Computed values

## Sc2AlN3 (space group I4/mmm), uniaxial strain ε = +0.75% along [001]
HSE06 results
mean strain normal to the load axis: -0.194 %

## Ga3AlP2Sb2 (space group R3m), uniaxial strain ε = -1.2% along [11-20]
r²SCAN results
mean strain normal to the load axis: 0.311 %

## AlInO2 (space group I4mm), uniaxial strain ε = -2% along [110]
r²SCAN results
mean strain normal to the load axis: 0.330 %

## Al4PAs2Sb (space group P-42m), uniaxial strain ε = +2.4% along [110]
r²SCAN results
mean strain normal to the load axis: -0.594 %

## WMoO6 (space group R3m), uniaxial strain ε = +1% along [0001]
HSE06 results
mean strain normal to the load axis: -0.283 %

## Zr2InN MAX phase, uniaxial strain ε = -0.75% along [0001]
r²SCAN results
mean strain normal to the load axis: 0.229 %

## gamma-InSe (space group R3m), +3% uniaxial strain along [1-100]
r2SCAN+D3(BJ) results
mean strain normal to the load axis: -0.841 %

## GeSi2 (space group I-4m2), uniaxial strain ε = -2.4% along [001]
r²SCAN results
mean strain normal to the load axis: 0.671 %

## rutile GeO2 (space group P42/mnm), uniaxial strain ε = +1% along [110]
r²SCAN results
mean strain normal to the load axis: -0.102 %

## 1T-HfSe2 (space group P-3m1), -0.8% uniaxial strain along [1-100]
HSE06+D3 results
mean strain normal to the load axis: 0.135 %

## Fr2NbSeCl5 (space group I4mm), uniaxial strain ε = +1.5% along [001]
r²SCAN results
mean strain normal to the load axis: -0.434 %

## GaAlNP (space group P3m1), uniaxial strain ε = -2.25% along [11-20]
r²SCAN results
mean strain normal to the load axis: 0.518 %